Calculated properties

orthorhombic Ag4Co (Ibam), +1.5% uniaxial strain parallel to [100]; DFT-PBEsol; volume: 15.9 Å³/atom
tetragonal FeIrO4 (I4_1md); MACE-MPA-0 (machine-learned potential); volume: 11.0 Å³/atom